Simulation summary

With r2SCAN+rVV10, we obtain for the reaction O-H* + SnMe4 → O-SnMe3* + CH4 (first ligand exchange) on hydroxylated (0001) surface of wurtzite-type ZnO, bearing 5.6 bridging OH groups per square nanometre (1.08 nm² slab cell) (remark: this method missed its lab check on barriers; the polar slab has an unscreened field) an activation energy with respect to the adsorbed reactant of 0.61 eV, an E_TS − E(separated reactants) of -0.04 eV, a reverse activation barrier measured from the adsorbed final state of 1.23 eV and a ΔE‡_overall, largest rise from any state to a subsequent one, desorption step included of 0.61 eV. Calculations on the etch step (*O)3Si(OH) + HCl(g) → (*O)2SiCl(OH) + *OH (HCl breaking the Si-O back bond) on amorphous SiO2 (4.1 OH/nm²) (initial Si site coordination: 4 O at 1.60/1.63/1.64/1.64 Å, A_cell = 1.45 nm²) with RPBE//r2SCAN+rVV10 (remark: r2SCAN+rVV10 missed its lab check on barriers; one patch of a glass that a learned potential made; one site of one small amorphous model; the surface is metastable, as it has a lower form) yield a reaction barrier with respect to the adsorbed reactant of 1.44 eV, an E_TS − E_separated reactants of 1.41 eV and a reverse barrier of 1.29 eV. With r2SCAN+rVV10, we obtain for the reaction O-H* + Si3H8 → O-SiH(SiH3)2* + H2 on a-Si2N2O with NH2, OH and NH surface densities of 1.7, 3.4 and 3.4 nm⁻² (lateral cell area: 1.18 nm²) (remark: this method missed its lab check on barriers; its edge-sharing tetrahedra may be unusually reactive; one patch of a glass that a learned potential made; the slab has a lower form) an energy barrier with respect to the adsorbed state of 1.47 eV and an energy of the transition state with respect to the separated reactants of 0.89 eV. Calculations on the reaction PH3(g) → PH2* + H* (dissociative adsorption) at two neighbouring rebonded atoms at a step's foot (bare Ge and bare Ge) on Si(001)-(2×1):H surface with SB steps of the rebonded type, bare only at the reaction site (4.73 nm² slab cell) with HSE06-D3(BJ)//r2SCAN+rVV10 (remark: r2SCAN+rVV10 missed its lab check on barriers) yield an activation energy with respect to the adsorbed reactant of 0.26 eV, an E_TS − E(separated reactants) of -0.84 eV and a reverse barrier of 1.27 eV. With rev-vdW-DF2//r2SCAN+rVV10, we obtain for the reaction O-H* + InMe3 → O-InMe2* + CH4 (first ligand exchange) on Si(100)-(2×1), with one OH and one H on each dimer, and every OH on the same side of the row (1.18 nm² cell) (remark: r2SCAN+rVV10 missed its lab check on barriers) a ΔE‡ relative to the adsorbed reactants of 0.58 eV, a barrier height measured from the separated reactants of -0.22 eV, an E(TS) − E(adsorbed products) of 1.64 eV and an effective activation barrier E_eff (maximum height of any state above any preceding state, desorption included) of 0.58 eV. Calculations on the reaction H* + H* → H2(g) (recombinative desorption) with one atom from each of two neighbouring top atoms that aren't dimerised (GeH-H and GeH-H) on Ge(001)-(2×1):H (2.56 nm² slab cell) with HSE06-D3(BJ)//r2SCAN+rVV10 (remark: r2SCAN+rVV10 missed its lab check on barriers; a lower path may exist) yield a ΔE‡ of 2.12 eV and a reverse activation barrier measured from the adsorbed final state of 2.12 eV. Calculations on the reaction N-SiH(NMe2)2* + H → N-SiH(NMe2)(NMeCH2)* + H2 (hydrogen abstraction by a radical; following N-H* + SiH(NMe2)3 → N-SiH(NMe2)2* + HNMe2; the grafted Si is bonded to one NH of the surface) on β-Si3N4(0001) with 6.0 surface NH2 and 6.0 surface NH species per square nanometre (1.50 nm² slab cell) with ωB97M-V//r2SCAN+rVV10 (remark: not checked against measurements) yield an activation energy with respect to the adsorbed reactant of 0.05 eV, an E_TS − E(separated reactants) of 0.21 eV, a reverse activation barrier measured from the adsorbed final state of 0.72 eV and a ΔE‡_overall, largest rise from any state to a subsequent one, desorption step included of 0.21 eV. Calculations on the reaction MoCl5 → MoCl4* + Cl* at a full inhibitor layer of butylphosphonic acid (bound by BuPO3H2 → PC4H10O3* + ½ H2; 5.9 per nm²), less one molecule per cell, on bare Mo(110) (1.54 nm² cell) with optB88-vdW//r2SCAN+rVV10 (remark: not checked against measurements; an unconfirmed saddle; the adsorbed precursor is ionized, so this holds only at about one per cell; the inhibitors move aside, over an unknown barrier; the reference layer relaxed to a lower form) yield an energy barrier with respect to the adsorbed state of 1.38 eV. Calculations on the reaction Al (second layer) + Ge (top layer) → Al (top layer) + Ge (second layer) (direct exchange between the top two layers; the two bonded atoms swap places directly, with no adatom or vacancy to help) on clean Ge-terminated Si(001)-(2×1) (2.36 nm² slab cell) with HSE06-D3(BJ)//r2SCAN+rVV10 (remark: not checked against measurements; its electronic state is in doubt) yield an energy barrier measured from an intermediate of 1.27 eV and a reverse barrier of 1.53 eV. With optB88-vdW//r2SCAN+rVV10, we obtain for the reaction C3H9Si* + H2 → C3H10Si + H* at a full inhibitor layer of (dimethylamino)trimethylsilane (bound by SiMe3(NMe2) + H* → SiC3H9* + C2H7N; 2.7 per nm²) on amorphous MoO3 with 4.1 OH per nm² (a model of molybdenum's native oxide) (1.46 nm² cell) (remark: r2SCAN+rVV10 missed its lab check on layers' densities and losses; one patch of a glass that a learned potential made) an energy barrier with respect to the adsorbed state of 2.40 eV, an energy of the transition state with respect to the separated reactants of 2.37 eV, an adsorbed-product state energy with respect to the isolated reactants of 1.07 eV, a reaction energy between isolated reactants and isolated products of 1.74 eV, an overall reaction energy, separated reactants to separated products (annealed surface) of 1.29 eV and an energy cost of desorbing the volatile by-product of 0.67 eV. With optB88-vdW//r2SCAN+rVV10, we obtain for the reaction O-H* + HfCp2Cl2 → O-Hf(C5H5)Cl2* + CpH (with further changes of bonds; HfCp2Cl2 = dichlorobis(cyclopentadienyl)hafnium) on amorphous TiO2 with 4.1 OH per nm² (1.46 nm² cell) (remark: r2SCAN+rVV10 missed its lab check on barriers; one patch of a glass that a learned potential made) an energy barrier with respect to the adsorbed state of 0.71 eV and an energy of the transition state with respect to the separated reactants of -0.78 eV. Calculations on the reaction Ru(EtCp)(dmpd) → Ru(EtCp)* + dmpd* (Ru(EtCp)(dmpd) = (2,4-dimethylpentadienyl)(ethylcyclopentadienyl)ruthenium) at a full inhibitor layer of pyridine (bound by pyridine → C5H4N* + ½ H2; 4.5 per nm²), less one molecule per cell, on bare TiN(100) surface (lateral cell area: 1.78 nm²) with rev-vdW-DF2//r2SCAN+rVV10 (remark: not checked against measurements; a structure isn't fully relaxed; from a constrained structure, not a true saddle; its electronic state is in doubt) yield an energy barrier with respect to the adsorbed state of 7.35 eV. Calculations on the reaction H(g) + H* → H2(g) (abstraction by a radical) at a surface In atom on H-passivated InN(0001) (3/4 ML H, 1.30 nm² supercell) with r2SCAN+rVV10 (remark: this method missed its lab check on barriers; no saddle was found) yield an E_a from the start of the path of 0.00 eV and a ΔE‡_overall, largest rise from any state to a subsequent one, desorption step included of 0.16 eV. Calculations on the etch step *Ga + *NH2 + HF(g) → *Ga-F + NH3(g) (HF turning NH2 into NH3) on GaN(10-10) with all top-layer Ga and N atoms singly terminated by NH2 and H, respectively (periodic slab with a lateral area of 0.99 nm²) with RPBE//r2SCAN+rVV10 (remark: not checked against measurements; a barrierless path may exist; a higher saddle may lie on the way; the saddle covers only a later part of the step) yield a reaction barrier relative to the initial structure of the pathway of 0.62 eV and an energy of the transition state with respect to the infinitely separated reactants of -0.11 eV. Calculations on the ligand transfer F* + AlCl(CH3)2 → Cl* + AlF(CH3)2, which hands Cl to a top Ca atom (originally bonded to 7 F) on (111) CaF2 (lateral cell area of 1.52 nm²) with rev-vdW-DF2//r2SCAN+rVV10 (remark: r2SCAN+rVV10 missed its lab check on barriers; a higher saddle may lie on the way; a lower path may exist) yield a reaction barrier with respect to the adsorbed reactant of 0.85 eV, an E_TS − E_separated reactants of -0.65 eV, a reverse reaction barrier with the products still adsorbed of 1.28 eV and a max_(i<j) (E_j − E_i) along the reaction path, including desorption of 1.58 eV. With rev-vdW-DF2//r2SCAN+rVV10, we obtain for the etch step *WF4 + *F → WF5(g) (the W is an adatom, and takes F from the terrace) on W(110) with 0.9 F/nm² on the terrace (lateral cell area of 1.13 nm²) (remark: not checked against measurements; a higher saddle may lie on the way) a kinetic barrier of 0.78 eV and a reverse barrier from an intermediate of 0.18 eV. Calculations on the ligand transfer F* + AlCl(CH3)2 → CH3* + AlFCl(CH3), which hands CH3 to a top Al atom (originally bonded to 3 O and 3 F) on fluorinated α-Al2O3(0001), with 15.3 F per nm² (1.37 nm² cell) with HSE06-D3(BJ)//r2SCAN+rVV10 (remark: r2SCAN+rVV10 missed its lab check on barriers; a surface atom is also pulled from its site) yield a reaction barrier with respect to the adsorbed reactant of 1.79 eV, an E_TS − E_separated reactants of 1.29 eV and a reverse reaction barrier with the products still adsorbed of 0.80 eV. Calculations on the reaction H(g) + CH3* → CH2* + H2(g) (abstraction by a radical) at a surface Si atom at a step's edge on otherwise H-covered 4H-SiC(000-1) with bilayer steps (a neighbouring Si bears H, 2.62 nm² cell) with rev-vdW-DF2//r2SCAN+rVV10 (remark: r2SCAN+rVV10 missed its lab check on barriers; a barrierless path may exist) yield an activation energy with respect to the adsorbed reactant of 0.11 eV, an E_TS − E(separated reactants) of 0.02 eV, a reverse activation barrier measured from the adsorbed final state of 0.40 eV and a ΔE‡_overall, largest rise from any state to a subsequent one, desorption step included of 0.11 eV. With PBE0-D3(BJ) on r2SCAN+rVV10 geometries, we obtain for the reaction Si-O + HF → Si-F + H-O of one molecule with one Si-O bond in glassy MgSiO3 (at a representative 1.61 Å Si–O bond, with the attacked Si coordinated by 4 O, and the leaving O by 2 Si and 1 Mg at 126° and 130° to that bond) (remark: barely checked against measurements; a learned potential made the glass; other bonds change too; probably about 0.2 eV too low, to judge by coupled cluster on molecules; the search is unsure in glasses with a metal; includes the molecule's move from another atom, where it may react more easily; the attacked bond doesn't fully break; a higher saddle may lie on the way) an activation energy E_a from the lowest-energy pre-reaction state at the bond of 1.45 eV. Calculations on the reaction O-H* + HfCpCl3 → O-Hf(C5H5)Cl2* + HCl (HfCpCl3 = trichloro(cyclopentadienyl)hafnium) on amorphous WO3 with 4.1 OH/nm² (model of the native oxide on W) (lateral cell area: 1.46 nm²) with ωB97M-V//r2SCAN+rVV10 (remark: r2SCAN+rVV10 missed its lab check on barriers; a lower path may exist; one patch of a glass that a learned potential made) yield an energy barrier with respect to the adsorbed state of 0.76 eV and an energy of the transition state with respect to the separated reactants of -0.54 eV. Calculations on the reaction N-AlMe2* + N → N-AlMe(CH2)* + NH (hydrogen abstraction by a radical; following N-H* + AlMe3 → N-AlMe2* + CH4; the grafted Al is bonded to one N and one NH2 of the surface) on AlN(10-10), with one NH2 on each top Al and one H on each top N (0.93 nm² cell) with HSE06-D3(BJ)//r2SCAN+rVV10 (remark: not checked against measurements) yield a ΔE‡ relative to the adsorbed reactants of 0.75 eV, a barrier height measured from the separated reactants of 0.67 eV, an E(TS) − E(adsorbed products) of 0.14 eV and an effective activation barrier E_eff (maximum height of any state above any preceding state, desorption included) of 0.75 eV. Calculations on the ligand transfer F* + SnCl4 → Cl* + SnFCl3, which hands Cl to a top Hf atom (originally bonded to 5 F and 1 O) on a-HfO2 surface, F surface density 6.7 nm⁻² (lateral cell area of 1.19 nm²) with ωB97M-V//r2SCAN+rVV10 (remark: r2SCAN+rVV10 missed its lab check on barriers; a higher saddle may lie on the way; a lower path may exist; one patch of a glass that a learned potential made; the barrier may be largely the molecule's release from another site; the surface is metastable, as it has a lower form) yield a reaction barrier with respect to the adsorbed reactant of 0.74 eV, an E_TS − E_separated reactants of -0.44 eV, a reverse reaction barrier with the products still adsorbed of 0.21 eV and a max_(i<j) (E_j − E_i) along the reaction path, including desorption of 1.75 eV. With rev-vdW-DF2//r2SCAN+rVV10, we obtain for the reaction Ru(dmpd)2 → C14H21Ru* + H* (by C-H scission; Ru(dmpd)2 = bis(2,4-dimethylpentadienyl)ruthenium) on Cu2O(100) with bridging OH at an areal density of 5.6/nm², standing in for copper's native oxide (lateral cell area: 1.43 nm²) (remark: r2SCAN+rVV10 missed its lab check on barriers) an energy barrier with respect to the adsorbed state of 1.43 eV and an energy of the transition state with respect to the separated reactants of 0.68 eV. Calculations on the reaction CH3S* + H2 → MeSH + H* at a full inhibitor layer of methanethiol (bound by MeSH → CH3S* + ½ H2; 6.1 per nm²) on clean Cu(111) surface (lateral cell area: 1.48 nm²) with optB88-vdW//r2SCAN+rVV10 (remark: r2SCAN+rVV10 missed its lab check on layers' densities and losses; a higher saddle may lie on the way) yield an energy barrier with respect to the adsorbed state of 1.08 eV and an energy of the transition state with respect to the separated reactants of 1.01 eV.